First-principles data

Within DFT-PBEsol, Ba<sub>2</sub>O<sub>6</sub>RuTa (space group Fm-3m) (under uniaxial strain of +3% in the [001] direction) is found to have a volume of 13.3 Å³ per atom.
Ag<sub>4</sub>CuIn<sub>2</sub>Ni (space group Pmm2) was studied in DFT-r2SCAN, where its formation energy equals 0.04 eV per atom.
GaN<sub>8</sub>Sc<sub>4</sub>Y<sub>3</sub> (space group Pmmm) (uniaxial strain ∥ [100]: +2%, transverse dimensions constant) was studied in PET-MAD-S 1.6 (machine-learned potential), where its energy relative to the unstrained cell equals 5.203 meV/atom and its uniaxial stress, positive in tension equals 6.570 GPa.
Within AM05, ordered Sn<sub>0.5</sub>Ge<sub>0.25</sub>Si<sub>0.25</sub>O<sub>2</sub> (space group Cmm2) is found to have an electron effective mass of 0.20 electron masses.
ZnHfF6 (space group Fm-3m) was studied in SevenNet-l3i5 (machine-learned potential), where its longitudinal speed of sound in a polycrystal equals 5.337 km/s, its transverse speed of sound in a polycrystal equals 2.590 km/s and its elastic Debye temperature equals 339.1 K.
Pb2HfTiO6 (space group I4/m) (-1.6% biaxial strain in the (001) plane) was studied in DFT-PBE, where its volume equals 13.1 Å³ per atom.
Within revTPSS, CuTi (space group Amm2) (under uniaxial strain of -3% in the [100] direction) is found to have a density of states within about 0.2 eV of the Fermi level of 1.013 states/eV per atom.
Ga<sub>3</sub>Pb<sub>2</sub>S<sub>2</sub> (space group R-3m) was studied in SCAN (remark: doubtful: it includes the strain energy of another functional's geometry), where its formation energy equals 0.07 eV per atom.
Sn3Si (space group P-4m2) was studied in DFT-PBEsol, where its theoretical band gap equals 0.00 eV.
C<sub>2</sub>TaV (space group R-3m) was studied in DFT-PBE, where its density of states within about 0.2 eV of the Fermi level equals 0.415 states/eV per atom and its mean Fermi velocity equals 4.842 10⁵ m/s.
Within PBE+D3(BJ), ordered MoSe<sub>1.5</sub>Te<sub>0.5</sub> (space group P3m1) ((0001) in-plane biaxial strain of +0.8%) (remark: doubtful) is found to have a static dielectric constant of 16.4.
Within RPBE, Nb<sub>2</sub>Se<sub>5</sub> (space group I4/mmm) (at 4 gigapascals) is found to have a density of states within about 0.2 eV of the Fermi level of 0.489 states/eV per atom.